{"formula": "cobalt disilicide (CoSi2)", "sg": "Fm-3m, no. 225", "case": "decohesion at a (111) layer of molybdenum atoms substituting for cobalt, fluorite-type structure, 2.05 Mo per nm² (1 per 4 primitive surface cells), charge-neutral cell, cleaved between atomic planes 1.53 Å apart, Si-terminated on both sides, Mo on the relaxed surface after cleavage", "xc": "r²SCAN", "E_vac − EF (of the face with Mo) [eV]": 4.9}
{"formula": "W", "sg": "Im-3m", "case": "(533) surface, unreconstructed, vicinal to (211)", "xc": "RPBE on rescaled PBEsol geometries", "remark": "not checked against measurements", "E_vac − EF [eV]": 4.1, "lab value": "W (Im-3m): work function 4.52 eV (thermionic cathode)"}
{"formula": "dititanium nitride (Ti2N)", "sg": "P42/mnm, no. 136", "case": "(100) facet, anti-rutile-type structure, 19.7 Å slab, relaxed in the 1×1 cell, cut between atomic planes 0.46 Å apart, with Ti outermost on both sides", "xc": "r²SCAN", "remark": "r2SCAN probably overstates the clean faces' magnetism", "E_vac − EF [eV]": 3.6}
{"formula": "zinc selenide (ZnSe)", "sg": "F-43m, no. 216", "case": "(111) facet, slab thickness 19.6 Å, surface cell 1×1, ions relaxed, plane spacing d = 2.45 Å at the cut, as-cut terminations Zn and Se", "xc": "r²SCAN", "remark": "may depend on the slab's thickness", "E_vac − EF (on the side cut with Zn outermost) [eV]": 2.6, "E_vac − EF (on the side cut with Se outermost) [eV]": 7.1}